Simulation summary

Calculations on Li4SnTeSe3 (space group Aea2) with HSEsol yield a computed band gap of 2.20 eV. With r2SCAN, we obtain for CrFe₂NiO₆ (space group R3) a computed band gap of 0.00 eV.